Simulation summary

FeHgO in C2/m by DFT-PBEsol → K0 53 GPa
ordered Mg0.25Hg0.25Zn0.5Te0.75Se0.25 in P1 by PET-MAD-S 1.6+D3(BJ) (machine-learned potential) → K0 47 GPa
Rh4CoAl5 in P4/mmm by DFT-PBEsol → K0 208 GPa
Ni4Pt4Cu in I4/mmm by EAM (force field) → K0 202 GPa
AgHg2TlS4 in I-42m by PET-OMat-S (machine-learned potential) → K0 48 GPa
Mg3CdS4 in P-43m by hybrid DFT (HSE06) → K0 59 GPa
Hf2Fe2Ir4Co3NiGa4 in Fmm2 by MACE-MPA-0 (machine-learned potential) → K0 204 GPa
Fe5Rh3 in Im-3m by DFT (r2SCAN) → K0 213 GPa
Co2Cu5 in R-3m by MACE-MPA-0 (machine-learned potential) → K0 143 GPa
Hf2Zn2Ga in P4/mbm by SevenNet-l3i5 (machine-learned potential) → K0 122 GPa
Ti2CuH2 in I4/mmm by DFT-PBEsol → K0 149 GPa
ordered TaPtAl0.5In0.5 in P-4m2 by DFT-PBEsol → K0 183 GPa